Simulation summary

According to one-shot HSE06 on r2SCAN+rVV10 orbitals and geometries, a vacuum-separated HfO₂ (001) slab containing 6 cation layers and constructed from the monoclinic structure (space group P21/c) (2×1 cell, bare, doped with 2 La for Hf and 1 O vacancy per 53 Å² cell, dopants in the outermost cation layer) (remark: not checked against measurements; includes a lasting rearrangement of the host) has a ΔE_sol(La) (hex. La₂O₃ in, monoclinic HfO₂ out) of -0.881 eV per La.